First-principles data

Q: What does PBEsol give for La2Ni3IrSn4 [C222]?
A: The length of lattice vector a is 6.266 Å, the b is 6.278 Å and the lattice parameter c is 10.26 Å.

Task: estimate the HSE06 result for a substitutional Cd impurity at the Ni site (CdNi) in ilmenite nickel titanium trioxide (1/8 substitution) (remark: not the ground state).
Answer: length of lattice vector a 5.055 Å, lattice parameter c 13.90 Å, average distance from the dopant site to its 6 nearest neighbors 2.243 Å and relative change in volume per atom 2.131 %

Task: estimate the r²SCAN result for Ta substituting for Nb (8-fold site) in Nb6Si5 [C2/c] (1 in 24).
Answer: length of lattice vector a 9.473 Å, b 16.78 Å, lattice parameter c 5.199 Å, average distance from the dopant site to its 8 nearest neighbors 2.632 Å and relative change in volume per atom -0.037 %

Q: What does r²SCAN give for Ag$_{5}$AuZn$_{6}$ [Cmmm]?
A: The length of lattice vector a is 4.424 Å, the b is 13.24 Å, the lattice parameter c is 6.357 Å, the theoretical density is 10.07 g/cm3, the average nearest-neighbor distance is 2.703 Å and the closest atom–atom distance is 2.697 Å.

Q: What does PBEsol give for AlAs$_{3}$Ga$_{5}$Sb$_{3}$ [Pm]?
A: The length of lattice vector a is 7.246 Å, the b is 4.174 Å and the lattice parameter c is 10.21 Å.

Q: What does HSE06 give for a substitutional Br impurity at the P site (BrP) in magnesium germanium diphosphide [I$\bar{4}$2d] (1/16 substitution)?
A: The length of lattice vector a is 5.734 Å, the lattice parameter c is 10.90 Å, the average distance from the dopant site to its 4 nearest neighbors is 2.700 Å and the relative change in volume per atom is 1.620 %.

Q: What does r²SCAN give for a substitutional Cl impurity at the S site (ClS) (site 2 of 3) in Cd$_{4}$S$_{3}$Te [R3m] (1/12 substitution)?
A: The length of lattice vector a is 4.305 Å, the lattice parameter c is 42.06 Å, the average distance from the dopant site to its 4 nearest neighbors is 2.806 Å and the relative change in volume per atom is 1.772 %.

Q: What does r²SCAN give for GeNi$_{2}$SiTi [Fmm2]?
A: The length of lattice vector a is 5.134 Å, the b is 5.136 Å, the lattice parameter c is 10.09 Å, the theoretical density is 6.641 g/cm3, the average nearest-neighbor distance is 2.353 Å and the mean separation ⟨d⟩ between nickel and its 8 closest neighbors is 2.420 Å.

Task: estimate the r²SCAN result for a substitutional Pd impurity at the Ir site (PdIr) in Ca$_{2}$IrNiO$_{6}$ [C2/m] (1/4 substitution).
Answer: length of lattice vector a 9.380 Å, b 5.375 Å, lattice parameter c 5.459 Å, average distance from the dopant site to its 6 nearest neighbors 2.016 Å and relative change in volume per atom -0.976 %

Task: estimate the HSE06 result for MgZn5Se4Te2 [P31m].
Answer: length of lattice vector a 7.210 Å, lattice parameter c 6.831 Å, theoretical density 4.981 g/cm3, average nearest-neighbor distance 2.510 Å and closest atom–atom distance 2.460 Å

Task: estimate the r²SCAN result for LiCuGa2Se4 [I-42m].
Answer: length of lattice vector a 5.541 Å and lattice parameter c 11.62 Å

Task: estimate the rVV10 result for Bi substituting for Sn in Pb3SnS4 [Pm] (1 in 4).
Answer: length of lattice vector a 6.015 Å, b 4.239 Å, lattice parameter c 8.498 Å, average distance from the dopant site to its 6 nearest neighbors 2.942 Å and relative change in volume per atom 0.017 %

Task: estimate the r²SCAN+D3(BJ) result for ClI$_{2}$Zr [Amm2].
Answer: length of lattice vector a 6.424 Å, b 12.33 Å and lattice parameter c 7.319 Å

Q: What does r²SCAN give for a substitutional Sn impurity at the Nb site (SnNb) in WC-type niobium(III) nitride (1/18 substitution)?
A: The length of lattice vector a is 2.959 Å, the lattice parameter c is 2.896 Å, the average distance from the dopant site to its 6 nearest neighbors is 2.366 Å and the relative change in volume per atom is 1.117 %.

Q: What does r²SCAN give for Ca$_{2}$PdPt$_{3}$Si$_{4}$ [C222]?
A: The length of lattice vector a is 5.939 Å, the b is 5.940 Å and the lattice parameter c is 9.852 Å.

Q: What does PBEsol give for a substitutional Cu impurity at the Ni site (CuNi) in NiOTe [P4/nmm] (1/8 substitution)?
A: The length of lattice vector a is 3.752 Å, the lattice parameter c is 7.381 Å, the average distance from the dopant site to its 4 nearest neighbors is 2.143 Å and the relative change in volume per atom is -1.229 %.

Task: estimate the PBEsol result for HgS$_{4}$TeZn$_{4}$ [Cm].
Answer: length of lattice vector a 6.773 Å, b 3.915 Å, lattice parameter c 16.65 Å, theoretical density 5.450 g/cm3, average nearest-neighbor distance 2.381 Å and mean separation ⟨d⟩ between sulfur and its 4 closest neighbors 2.366 Å

Task: estimate the r²SCAN+D3(BJ) result for a substitutional Bi impurity at the Te site (Bi_{Te}) (site 1 of 2) in In₄Te₂SeS [#160] (1/8 substitution).
Answer: length of lattice vector a 4.118 Å, lattice parameter c 51.72 Å, average distance from the dopant site to its 3 nearest neighbors 2.917 Å and relative change in volume per atom -0.173 %

Q: What does r²SCAN give for FeIr$_{2}$Ni$_{8}$ [C2/m]?
A: The length of lattice vector a is 12.90 Å, the b is 3.574 Å, the lattice parameter c is 5.669 Å, the theoretical density is 11.99 g/cm3, the average nearest-neighbor distance is 2.480 Å and the cell angle beta (conventional cell) is 105.5 °.

Q: What does r²SCAN give for a substitutional Pt impurity at the Pd site (PtPd) (site 1 of 4) in Ag$_{2}$NbPd$_{9}$ [P4/mmm] (1/18 substitution)?
A: The length of lattice vector a is 3.956 Å, the lattice parameter c is 11.84 Å, the average distance from the dopant site to its 12 nearest neighbors is 2.760 Å and the relative change in volume per atom is 0.106 %.

Task: estimate the r²SCAN result for a substitutional Sb impurity at the Si site (SbSi) in Ca$_{3}$Co$_{4}$Si$_{4}$ [I$\bar{4}$2m] (1/12 substitution).
Answer: length of lattice vector a 7.131 Å, lattice parameter c 7.137 Å, average distance from the dopant site to its 4 nearest neighbors 2.482 Å and relative change in volume per atom 2.037 %

Q: What does HSE06 give for a substitutional Se impurity at the Cl site (SeCl) (site 1 of 2) in Cl$_{5}$Cs$_{2}$NbO [I4mm] (1/20 substitution)?
A: The length of lattice vector a is 7.335 Å, the lattice parameter c is 10.92 Å, the mean distance between the dopant and the closest atom is 2.769 Å and the relative change in volume per atom is 2.013 %.

Q: What does r²SCAN give for a substitutional Pb impurity at the Ag site (PbAg) in stannite Ag$_{2}$CdGeSe$_{4}$ [I$\bar{4}$2m] (1/10 substitution)?
A: The length of lattice vector a is 5.922 Å, the lattice parameter c is 12.36 Å, the average distance from the dopant site to its 4 nearest neighbors is 2.931 Å and the relative change in volume per atom is 2.448 %.

Q: What does r²SCAN give for a substitutional Zn impurity at the Li site (ZnLi) in lithium triniobate [P2$_{1}$/m] (1/4 substitution)?
A: The length of lattice vector a is 3.817 Å, the b is 8.832 Å, the lattice parameter c is 10.48 Å, the average distance from the dopant site to its 3 nearest neighbors is 1.861 Å and the relative change in volume per atom is 0.135 %.